First-principles data

PBEsol (partly with r2SCAN force constants) + T-matrix and Boltzmann transport predicts that V_As in ZB gallium arsenide (charge state +1, free-carrier scattering neglected, defect concentration 1 × 10²⁰ cm⁻³) (remark: the same calculation in r2SCAN missed its lab check on dopants that give free carriers; the defect's scattering is probably a little low; a lower structure may have been missed; this charge state may not be the stable one) has a 300 K lattice thermal conductivity with phonon MFPs boundary-limited to 20 nm of 4.01 W/(m·K), a 300 K lattice thermal conductivity with phonon MFPs boundary-limited to 100 nm of 6.22 W/(m·K) and a 300 K lattice thermal conductivity with phonon MFPs boundary-limited to 1000 nm of 8.96 W/(m·K).

r2SCAN + T-matrix and Boltzmann transport predicts that a Cu atom occupying a Si lattice site in 4H-silicon carbide (4H polytype, 1×10²⁰ cm⁻³ neutral defects on hexagonal Si sites, 3 unpaired electrons each, orientational average) (remark: this method missed its lab check; leaves out scattering by the defect's spin or reorientation) has a lattice thermal conductivity at 300 K with defect scattering from the mass difference only of 254 W/(m·K) and a lattice thermal conductivity at 300 K with defect scattering from force-constant changes only of 273 W/(m·K).

PBEsol (partly with r2SCAN force constants) + T-matrix and Boltzmann transport predicts that interstitial Mo in wurtzite AlN [P63mc] (neutral, averaged over directions) (remark: the same calculation in r2SCAN missed its lab check; from a small supercell, whose images affect the defect strongly) has a κ_lat(300 K) at a defect concentration of 1×10¹⁷ cm⁻³ of 312 W/(m·K), a lattice thermal conductivity (LTC) with 1 × 10^18 defects/cm^3 at T = 300 K of 304 W/(m·K), a 300 K lattice thermal conductivity at a defect density of 1E19 cm-3 of 248 W/(m·K), a κL at 300 K with 1 × 10²⁰ defects/cm³ of 111 W/(m·K) and a 300 K lattice thermal conductivity at a defect density of 1E21 cm-3 of 32.2 W/(m·K).

r2SCAN + T-matrix and Boltzmann transport gives a Ga atom occupying an Al lattice site in sapphire (alumina) (charge state -2, off-center Ga, free-carrier scattering neglected, defect concentration 1×10²⁰ cm⁻³, directionally averaged) (remark: this method missed its lab check on dopants that give free carriers; the defect's scattering is probably a little low; may not be converged in the phonon mesh) a lattice thermal conductivity at 300 K with defect scattering from force-constant changes only of 29.6 W/(m·K).

HSE06 (partly with r2SCAN force constants) + T-matrix and Boltzmann transport gives substitutional Au in diamond (carbon) (neutral defect with 3 unpaired electrons, concentration 1 × 10²⁰ cm⁻³) (remark: the same calculation in r2SCAN missed its lab check; leaves out scattering by the defect's spin or reorientation; from a small supercell, whose images affect the defect strongly) a 300 K lattice thermal conductivity with phonon MFPs boundary-limited to 20 nm of 64.4 W/(m·K), a 300 K lattice thermal conductivity with phonon MFPs boundary-limited to 100 nm of 179 W/(m·K) and a 300 K lattice thermal conductivity with phonon MFPs boundary-limited to 1000 nm of 346 W/(m·K).

HSE06 (partly with r2SCAN force constants) + T-matrix and Boltzmann transport gives Y on In's site in zinc-blende InP [F-43m] (neutral) (remark: the same calculation in r2SCAN missed its lab check) a κ_lat(300 K) at a defect concentration of 1×10¹⁷ cm⁻³ of 71.4 W/(m·K), a lattice thermal conductivity (LTC) with 1 × 10^18 defects/cm^3 at T = 300 K of 69.0 W/(m·K), a 300 K lattice thermal conductivity at a defect density of 1E19 cm-3 of 54.9 W/(m·K), a κL at 300 K with 1 × 10²⁰ defects/cm³ of 30.7 W/(m·K) and a 300 K lattice thermal conductivity at a defect density of 1E21 cm-3 of 14.0 W/(m·K).

HSE06 (partly with r2SCAN force constants) + T-matrix and Boltzmann transport gives a H atom occupying a P lattice site in zinc-blende gallium phosphide (neutral, off-site H, vacancy–interstitial-like, defect concentration 1×10²⁰ cm⁻³) (remark: the same calculation in r2SCAN missed its lab check) a 300 K lattice thermal conductivity with phonon MFPs boundary-limited to 20 nm of 5.49 W/(m·K), a 300 K lattice thermal conductivity with phonon MFPs boundary-limited to 100 nm of 9.98 W/(m·K) and a 300 K lattice thermal conductivity with phonon MFPs boundary-limited to 1000 nm of 17.4 W/(m·K).

r2SCAN + T-matrix and Boltzmann transport predicts that a Li atom occupying a Mg lattice site in rock-salt magnesium oxide (charge state -1, free-carrier scattering neglected, defect concentration 1 × 10²⁰ cm⁻³) (remark: this method missed its lab check on dopants that give free carriers; the defect's scattering is probably a little low) has a 300 K lattice thermal conductivity with phonon MFPs boundary-limited to 20 nm of 18.2 W/(m·K), a 300 K lattice thermal conductivity with phonon MFPs boundary-limited to 100 nm of 29.8 W/(m·K) and a 300 K lattice thermal conductivity with phonon MFPs boundary-limited to 1000 nm of 40.6 W/(m·K).